First-principles data

According to SevenNet-l3i5 (machine-learned potential), ordered In0.8Ga0.2Sb (R3m) has a formation energy of -0.1 eV per atom.

At the DFT-HSE06 level, a free-standing 2D crystal of SbInSeTe2 (remark: doubtful) shows an electron affinity of 4.1 eV.

According to DFT-PBE, Pt2Pd3NiSi3 (Amm2) has a density of states within about 0.4 eV of the Fermi level of 0.221 states/eV per atom and an energy of mixing from Pd4Pt2Si3 and Ni4Pt2Si3 in the Amm2 structure of -18.87 meV/atom.

At the vdW-DF level, a neutral Cu interstitial in CuInSSe (R3m) (28-atom cell, from the pure elements) (remark: doubtful: it includes the strain energy of another functional's geometry) shows a formation energy of 1.8 eV.

At the DFT (LDA) level, the (11-20) surface of AlCu (P-6m2) (9.8 Å film) shows a theoretical band gap of 0.0 eV. As measured, bulk AlCu (C2/m) has a band gap of 0 eV (metallic, no gap).

According to DFT-r2SCAN, zinc blende aluminum antimonide (110) (13.1 Å film) has a theoretical smallest direct gap of 1.551 eV. Experimentally, bulk AlSb (zincblende, F-43m) has a smallest direct gap of 2.3 eV (0 K, at zone centre).

At the DFT-PBE level, Se on the As site (site 1 of 2) in Al3P2As (P1) (1 in 4) shows a substitution energy of 0.3 eV.

According to DFT-PBEsol, ReO3-type molybdenum trioxide (Pm-3m) has a lattice constant a of 3.788 Å, a density of 4.396 g/cm³, a mean distance to the nearest neighbour of 1.894 Å and a mean distance from Mo to its 6 nearest neighbours of 1.894 Å. Experimentally, MoO3 (Pnma) has a density of 4.696 g/cm³ (299 K).

At the DFT-HSE06 level, cesium triiodide (001) (Pnma) (5.2 Å film) shows an electron affinity of 3.8 eV.

According to DFT-HSE06, the (100) surface of AgO4I (I-42m) (13.0 Å film) (remark: doubtful: the step to a band edge, which was taken from another method's bands, may not hold here) has an electron affinity of 6.2 eV.

At the DFT-r2SCAN level, ordered MoGe0.5Si1.5 (010) (Amm2) (9.1 Å film) (remark: doubtful: it includes the strain energy of another functional's geometry) shows a surface energy of 2.1 J/m².

According to TPSS, V2NbTa3N6 (P3) (remark: doubtful: it includes the strain energy of another functional's geometry) has an energy of mixing from TaNbN2 and TaVN2 in the P31m structure of 4.798 meV/atom.